Q: What does r2SCAN meta-GGA give for the (10-10) face of magnesium yttrium platinum silicide Mg3Y3PtSi2 (P-62m, hexagonal) (t_film = 12.4 Å)?
A: The electron work function is 2.9 eV.

Task: estimate the vdW-DF-C09 result for the (100) face of Mg4LaIr2 intermetallic (P4_2/mnm, tetragonal) (t_film = 12.6 Å).
Answer: electron work function 3.5 eV

Q: What does r²SCAN+D3(BJ)-ATM give for the (010) face of Ru3CuAl6 intermetallic (Amm2, orthorhombic) (t_film = 8.7 Å)?
A: The electron work function is 4.7 eV.

Task: estimate the SG4 result for the (11-20) face of nickel bismuth telluride NiBiTe (P3m1, trigonal) (t_film = 4.0 Å).
Answer: electron work function 4.4 eV

Task: estimate the r2SCAN meta-GGA result for the (001) surface of Ta10Nb (C2/m) (7.1 Å film).
Answer: electron work function 3.8 eV

Task: estimate the r2SCAN meta-GGA result for the (001) surface of HfTi5In6 (Immm) (6.3 Å film).
Answer: electron work function 4.1 eV

Q: What does DFT (PBEsol) give for the (11-20) face of Ti2In intermetallic (P6_3/mmc, hexagonal) (t_film = 9.4 Å)?
A: The electron work function is 4.4 eV.

Task: estimate the HSE12s result for the (100) face of Ni4Cu3Al intermetallic (I4/mmm, tetragonal) (t_film = 5.4 Å).
Answer: electron work function 4.7 eV

Task: estimate the HSE06 hybrid DFT result for the (010) surface of Ti4W (P21/m) (4.6 Å film).
Answer: electron work function 4.5 eV

Q: What does HSE06 hybrid DFT give for the (10-11) face of IrRh2In4 intermetallic (R-3m, rhombohedral) (t_film = 11.5 Å)?
A: The electron work function is 4.1 eV.

Task: estimate the HSE06 hybrid DFT result for the (11-20) face of platinum silver boride Pt2AgB (R3m, rhombohedral) (t_film = 6.0 Å) (remark: doubtful).
Answer: electron work function 5.0 eV

Task: estimate the HISS result for the (110) surface of ScAg8 (I4/mmm) (6.1 Å film).
Answer: electron work function 4.2 eV

Task: estimate the DFT-LDA result for an isolated sheet of AgSbGa2S5 (remark: doubtful).
Answer: electron work function 4.3 eV

Q: What does DFT-LDA give for the (11-20) surface of LaZnSi (P63/mmc) (8.3 Å film)?
A: The electron work function is 3.7 eV.

Q: What does r2SCAN meta-GGA give for the (110) face of Mg3IrAu2 intermetallic (P4/mmm, tetragonal) (t_film = 4.4 Å)?
A: The electron work function is 3.7 eV.

Q: What does BEEF-vdW give for the (11-20) face of Ir3Co intermetallic (R-3m, rhombohedral) (t_film = 5.4 Å)?
A: The electron work function is 5.1 eV.

Task: estimate the rev-vdW-DF2 result for the (001) face of Nb6Mo5Ru intermetallic (Immm, orthorhombic) (t_film = 6.8 Å).
Answer: electron work function 5.0 eV

Q: What does r2SCAN meta-GGA give for the (11-20) face of molybdenum gallium carbide Mo2GaC (R3m, rhombohedral) (t_film = 4.5 Å)?
A: The electron work function is 4.1 eV.

Task: estimate the rev-vdW-DF2 result for the (110) surface of Mn2FeGa (F-43m) (8.0 Å film) (remark: doubtful).
Answer: electron work function 4.9 eV

Q: What does r2SCAN meta-GGA give for the (001) face of hafnium niobium germanide HfNb2Ge (Cmcm, orthorhombic) (t_film = 8.1 Å)?
A: The electron work function is 4.2 eV.

Q: What does r2SCAN meta-GGA give for a (100)-oriented slab of Pd2Au2Bi intermetallic (about 14 Å thick, orientation given in the ordered crystal's axes, with copper in place of the outermost gold)?
A: The electron work function is 4.5 eV.

Task: estimate the DFT (PBEsol) result for a (11-20)-oriented slab of BaLaPd2Ga2 intermetallic (~9 Å thick, outermost Ga replaced by Sn).
Answer: electron work function 3.5 eV

Q: What does BEEF-vdW give for the (100) surface of B2NP (P-4m2) (4.3 Å film)?
A: The electron work function is 5.9 eV.

Q: What does r2SCAN meta-GGA give for the (100) face of MgPdGa intermetallic (Pnma, orthorhombic) (t_film = 11.6 Å)?
A: The electron work function is 3.8 eV.